* strontium zirconium nitride (SrZrN2) [R-3m], neutral Zr-on-Sr antisite (Zr_Sr), 52-atom simulation cell, with respect to the elemental phases: WC (remark: doubtful: it includes the strain energy of another functional's geometry) E_f -1.16 eV
* ScZr2Au6 intermetallic [C2/m], neutral Sc-on-Zr antisite (Sc_Zr), 27-atom simulation cell, with respect to the elemental phases: hybrid DFT (HSE06) (remark: doubtful: it includes the strain energy of another functional's geometry) E_f -0.57 eV
* indium gallium aluminum antimonide (In3Ga2AlSb6) [P2], neutral vacant In site (Va_In) (site 1 of 2), 24-atom simulation cell, with respect to the elemental phases: r²SCAN+D3(BJ) E_f 2.65 eV
* La8Ge5Sb [I-4], neutral La interstitial, 28-atom cell, from the pure elements: DFT (PBEsol) E_f 1.55 eV
* Sr2Ca6IrPd [Fm-3m], neutral Sr vacancy, 30-atom cell, from the pure elements: DFT (r2SCAN) E_f 0.74 eV
* Zr3InCN [P-3m1], neutral Zr vacancy (next to 3 C), 36-atom cell, from the pure elements: hybrid DFT (HSE06) (remark: doubtful: it includes the strain energy of another functional's geometry) E_f 5.72 eV
* CaCu4In8 intermetallic [C2/m], neutral vacant In site (Va_In) (site 1 of 4), 26-atom simulation cell, with respect to the elemental phases: DFT (r2SCAN) E_f 0.22 eV
* CaYSeS [R3m], neutral Ca-on-Y antisite (Ca_Y), 28-atom simulation cell, with respect to the elemental phases: PET-OMat-S (machine-learned potential) E_f -0.37 eV
* Ba2PdCuAl6 [R-3m], neutral Al-on-Cu antisite, 40-atom cell, from the pure elements: DFT (LDA) (remark: doubtful: it includes the strain energy of another functional's geometry) E_f -0.03 eV
* BaCuP2O7 [P-1], neutral O vacancy (site 4 of 7), 44-atom cell, from the pure elements: DFT (PBEsol) E_f 4.03 eV
* AuCu4 intermetallic [Immm], neutral Au-on-Cu antisite (Au_Cu) (next to 1 Au and 11 Cu), 35-atom cell, Cu-rich growth conditions: hybrid DFT (HSE06) (remark: doubtful: it includes the strain energy of another functional's geometry) E_f 0.08 eV
* ordered In0.125Ga0.875Se0.5S0.5 [Pm], neutral Ga interstitial (Ga_i), 32-atom simulation cell, with respect to the elemental phases: HSE06+D3(BJ) (remark: doubtful: it includes the strain energy of another functional's geometry) E_f 2.03 eV
* potassium silver cadmium sulfide (KAgCdS2) [P2/c], neutral Cd interstitial (Cd_i), 30-atom simulation cell, with respect to the elemental phases: DFT (r2SCAN) E_f 1.70 eV
* Nb4NiGa intermetallic [P4/mcc], neutral vacant Ga site (Va_Ga), 24-atom simulation cell, with respect to the elemental phases: PET-MAD-S 1.6 (machine-learned potential) E_f 2.84 eV
* InGa2AlSb4 [P-4m2], neutral Al-on-Sb antisite (next to 2 Ga and 2 In), 32-atom cell, from the pure elements: hybrid DFT (HSE06) (remark: doubtful: it includes the strain energy of another functional's geometry) E_f 2.00 eV
* Sc8SiAs3Te4 [R-3m], neutral As-on-Sc antisite (As_Sc) (next to 3 As and 3 Te), 32-atom simulation cell, with respect to the elemental phases: r²SCAN+SOC (remark: doubtful: it includes the strain energy of another functional's geometry) E_f 3.74 eV
* Mg8ScPt6 intermetallic [R-3], neutral vacant Pt site (Va_Pt), 30-atom simulation cell, with respect to the elemental phases: DFT (r2SCAN) E_f 2.05 eV
* BaAg2Al2 [I4/mmm], neutral Ba vacancy, 25-atom cell, from the pure elements: DFT (LDA) (remark: doubtful: it includes the strain energy of another functional's geometry) E_f 3.98 eV
* ordered Si3.5Ge1.5C2 [R3], neutral vacant C site (Va_C) (site 2 of 2), 42-atom simulation cell, with respect to the elemental phases: AM05 (remark: doubtful: it includes the strain energy of another functional's geometry) E_f 1.32 eV
* HgZn2S2Se [P3m1], neutral vacant Se site (Va_Se) (next to 1 Hg and 3 Zn), 36-atom simulation cell, with respect to the elemental phases: PET-MAD-S 1.6 (machine-learned potential) E_f 2.46 eV
* Ca3MgAg2 intermetallic [P4/mmm], neutral vacant Mg site (Va_Mg), 24-atom simulation cell, with respect to the elemental phases: r²SCAN+SOC (remark: doubtful: it includes the strain energy of another functional's geometry) E_f 0.76 eV
* vanadium manganese selenide (VMn2Se3) [Pm], neutral vacant Se site (Va_Se) (next to 2 Mn and 2 V), 24-atom simulation cell, with respect to the elemental phases: rVV10 E_f 3.00 eV
* CrPd14Ga intermetallic [P4/mmm], neutral Cr-on-Pd antisite (Cr_Pd) (site 2 of 5), 32-atom simulation cell, with respect to the elemental phases: r²SCAN+rVV10 E_f -0.45 eV
* Cs2Sr2AsBi [P4mm], neutral vacant As site (Va_As), 24-atom simulation cell, with respect to the elemental phases: r²SCAN+D3(BJ) E_f 4.11 eV